Calculations on interstitial H atom in the vicinity of the a-ZrO$_{2}$/a-Al$_{2}$O$_{3}$ interface (1.6 Å from interface 2 in a-ZrO$_{2}$, bonded to 1 O for q = +1 and to 2 Zr for q = -1) with TASK (remark: one site in one model; shallow levels aren't counted; its depth differs with its charge) yield a stable charge with the Fermi level at the VBM of amorphous ZrO2 of 1 e and a stable charge with the Fermi level at the CBM of amorphous ZrO2 of -1 e.